Relaxed structures from a DFT study of (CH3)3CNH2 adsorbed on Rh(111) precovered with 9.9 F per nm²

They can include metastable forms and reference structures, such as a clean host or a free molecule. Learned potentials proposed many of the starting structures, and made any amorphous part.

A slab (C4F10H11NRh64), relaxed in rev-vdW-DF2 with the first 32 atoms held:
90
Lattice="10.7803 0 0 -5.3901 9.336 0 0 0 25" pbc="T T F"
Rh 0 1.556 6
Rh 2.695 1.556 6
Rh 5.39 1.556 6
Rh 8.085 1.556 6
Rh -1.347 3.89 6
Rh 1.347 3.89 6
Rh 4.043 3.89 6
Rh 6.738 3.89 6
Rh -2.695 6.224 6
Rh 0 6.224 6
Rh 2.695 6.224 6
Rh 5.39 6.224 6
Rh -4.043 8.558 6
Rh -1.348 8.558 6
Rh 1.348 8.558 6
Rh 4.043 8.558 6
Rh 1.347 0.778 8.2
Rh 4.043 0.778 8.2
Rh 6.738 0.778 8.2
Rh 9.433 0.778 8.2
Rh 0 3.112 8.2
Rh 2.695 3.112 8.2
Rh 5.39 3.112 8.2
Rh 8.085 3.112 8.2
Rh -1.347 5.446 8.2
Rh 1.347 5.446 8.2
Rh 4.043 5.446 8.2
Rh 6.738 5.446 8.2
Rh -2.695 7.78 8.2
Rh 0 7.78 8.2
Rh 2.695 7.78 8.2
Rh 5.39 7.78 8.2
Rh 9.418 2.329 10.337
Rh -0.012 4.669 10.338
Rh 1.341 7.005 10.338
Rh 5.405 0 10.37
Rh 1.355 2.321 10.403
Rh 6.738 2.327 10.438
Rh 4.055 2.354 10.354
Rh 8.085 4.649 10.427
Rh 2.687 4.679 10.401
Rh 5.408 4.667 10.418
Rh -1.343 6.982 10.396
Rh 4.044 6.995 10.4
Rh 6.748 6.981 10.412
Rh -2.678 9.31 10.386
Rh 2.667 9.325 10.38
Rh 5.384 9.325 10.404
Rh 0.035 1.536 12.503
Rh 2.708 1.567 12.514
Rh 5.373 1.598 12.544
Rh 8.066 1.569 12.538
Rh -1.356 3.88 12.528
Rh 1.367 3.875 12.501
Rh 4.035 3.902 12.53
Rh -0.016 6.199 12.501
Rh 2.713 6.214 12.52
Rh 5.403 6.231 12.544
Rh -1.356 8.535 12.509
Rh -4.016 8.57 12.544
Rh 4.072 8.55 12.508
Rh -2.682 6.206 12.562
Rh 1.307 8.603 12.572
Rh 6.762 3.856 12.707
F 9.327 0.904 14.103
F -0.014 3.202 14.087
F 1.204 5.568 14.09
F 2.734 7.822 14.077
F 3.943 1.298 14.153
F -0.083 8.263 14.169
F -4.02 8.85 14.44
F 3.798 3.99 14.469
F -2.495 6.224 14.499
F 5.242 6.41 14.453
N 6.533 4.079 14.811
H 6.943 1.338 14.932
H 5.501 4.177 14.876
H 6.935 5.026 14.935
H 9.012 2.815 15.324
H 5.42 1.732 15.786
C 6.514 1.804 15.838
C 6.986 3.243 15.985
C 8.496 3.338 16.136
H -1.945 4.384 16.159
H 6.865 1.206 16.69
H 8.802 2.853 17.074
H 5.194 3.868 17.089
C 6.288 3.898 17.197
H 6.604 4.945 17.315
H 6.564 3.347 18.107

A slab (C4F10H11NRh64), relaxed in rev-vdW-DF2 with the first 32 atoms held:
90
Lattice="10.7803 0 0 -5.3901 9.336 0 0 0 25" pbc="T T F"
Rh 0 1.556 6
Rh 2.695 1.556 6
Rh 5.39 1.556 6
Rh 8.085 1.556 6
Rh -1.347 3.89 6
Rh 1.347 3.89 6
Rh 4.043 3.89 6
Rh 6.738 3.89 6
Rh -2.695 6.224 6
Rh 0 6.224 6
Rh 2.695 6.224 6
Rh 5.39 6.224 6
Rh -4.043 8.558 6
Rh -1.348 8.558 6
Rh 1.348 8.558 6
Rh 4.043 8.558 6
Rh 1.347 0.778 8.2
Rh 4.043 0.778 8.2
Rh 6.738 0.778 8.2
Rh 9.433 0.778 8.2
Rh 0 3.112 8.2
Rh 2.695 3.112 8.2
Rh 5.39 3.112 8.2
Rh 8.085 3.112 8.2
Rh -1.347 5.446 8.2
Rh 1.347 5.446 8.2
Rh 4.043 5.446 8.2
Rh 6.738 5.446 8.2
Rh -2.695 7.78 8.2
Rh 0 7.78 8.2
Rh 2.695 7.78 8.2
Rh 5.39 7.78 8.2
Rh 1.336 2.335 10.338
Rh 2.689 4.671 10.338
Rh 5.375 9.331 10.337
Rh 5.402 0.019 10.354
Rh 4.035 2.344 10.401
Rh 6.755 2.333 10.418
Rh 9.432 2.315 10.427
Rh 0.004 4.648 10.396
Rh 8.095 4.647 10.412
Rh 5.391 4.661 10.4
Rh -1.331 6.975 10.386
Rh 1.363 7.002 10.37
Rh 4.015 6.991 10.38
Rh 6.732 6.991 10.404
Rh -2.688 9.323 10.403
Rh 2.695 9.329 10.438
Rh -0.009 1.546 12.529
Rh 2.714 1.541 12.501
Rh 5.382 1.567 12.531
Rh 1.331 3.865 12.501
Rh 4.06 3.879 12.52
Rh 6.75 3.897 12.544
Rh -2.669 6.235 12.544
Rh -0.008 6.2 12.509
Rh 5.419 6.216 12.508
Rh -4.007 8.537 12.503
Rh -1.335 8.568 12.514
Rh 1.33 8.599 12.544
Rh 4.024 8.57 12.537
Rh -1.334 3.872 12.562
Rh 2.655 6.269 12.572
Rh 8.109 1.521 12.707
F 1.331 0.873 14.088
F 2.554 3.236 14.09
F 4.081 5.49 14.077
F 5.287 7.909 14.103
F 1.264 5.926 14.168
F -0.099 8.298 14.153
F -2.674 6.516 14.44
F 5.146 1.654 14.47
F -1.149 3.892 14.499
F 6.59 4.074 14.453
N 7.881 1.743 14.81
H 6.849 1.843 14.874
H 8.284 2.69 14.936
H 2.917 8.341 14.922
H 10.365 0.491 15.339
H 1.386 8.721 15.768
C 2.479 8.8 15.827
C 8.33 0.905 15.985
C 9.839 1.009 16.147
H -0.608 2.057 16.175
H 2.828 8.198 16.679
H 10.14 0.525 17.087
H 6.525 1.512 17.078
C 7.618 1.55 17.194
H 7.924 2.6 17.317
H 7.892 0.999 18.104

A slab (C4F10H11NRh64), relaxed in rev-vdW-DF2 with the first 32 atoms held:
90
Lattice="10.7803 0 0 -5.3901 9.336 0 0 0 25" pbc="T T F"
Rh 0 1.556 6
Rh 2.695 1.556 6
Rh 5.39 1.556 6
Rh 8.085 1.556 6
Rh -1.347 3.89 6
Rh 1.347 3.89 6
Rh 4.043 3.89 6
Rh 6.738 3.89 6
Rh -2.695 6.224 6
Rh 0 6.224 6
Rh 2.695 6.224 6
Rh 5.39 6.224 6
Rh -4.043 8.558 6
Rh -1.348 8.558 6
Rh 1.348 8.558 6
Rh 4.043 8.558 6
Rh 1.347 0.778 8.2
Rh 4.043 0.778 8.2
Rh 6.738 0.778 8.2
Rh 9.433 0.778 8.2
Rh 0 3.112 8.2
Rh 2.695 3.112 8.2
Rh 5.39 3.112 8.2
Rh 8.085 3.112 8.2
Rh -1.347 5.446 8.2
Rh 1.347 5.446 8.2
Rh 4.043 5.446 8.2
Rh 6.738 5.446 8.2
Rh -2.695 7.78 8.2
Rh 0 7.78 8.2
Rh 2.695 7.78 8.2
Rh 5.39 7.78 8.2
Rh 8.079 4.668 10.339
Rh -1.354 7.011 10.343
Rh 2.713 0.005 10.433
Rh 5.401 0.01 10.38
Rh 8.079 0.011 10.385
Rh -1.331 2.341 10.368
Rh 1.357 2.312 10.417
Rh 4.034 2.333 10.438
Rh 6.727 2.362 10.384
Rh 2.677 4.642 10.357
Rh 5.39 4.647 10.363
Rh -0.019 4.668 10.407
Rh -4.025 6.998 10.394
Rh 1.353 6.986 10.398
Rh 4.067 6.989 10.375
Rh -5.375 9.327 10.402
Rh -0.006 1.526 12.525
Rh 5.391 1.564 12.541
Rh 8.091 1.551 12.496
Rh -1.339 3.861 12.517
Rh 1.324 3.886 12.535
Rh 6.68 3.903 12.549
Rh 0.012 6.221 12.515
Rh 2.691 6.183 12.501
Rh 5.402 6.234 12.511
Rh -2.682 6.251 12.506
Rh 4.05 8.54 12.524
Rh -1.348 8.579 12.536
Rh 1.406 8.586 12.541
Rh 3.992 3.879 12.55
Rh -4.042 8.544 12.552
Rh 2.723 1.548 12.725
F 8.198 3.014 14.076
F -1.487 5.603 14.098
F -0.054 7.883 14.089
F 6.3 5.242 14.162
F 3.548 5.271 14.159
F 2.915 8.47 14.217
F -0.33 1.444 14.428
F 6.026 1.371 14.369
F 1.082 4.027 14.469
F -4.056 8.34 14.494
N 2.309 1.586 14.822
H 1.715 0.739 14.892
H 1.675 2.406 14.852
H 4.737 2.874 15.296
H 4.678 0.217 15.526
H 3.392 3.796 16.035
C 3.126 1.639 16.095
C 4.001 2.885 16.111
H -2.174 8.807 16.237
C 3.894 0.337 16.278
H 1.446 2.67 17.072
H 4.566 2.924 17.053
H 1.377 0.886 17.195
C 2.047 1.758 17.198
H 4.382 0.342 17.263
H 2.552 1.805 18.174
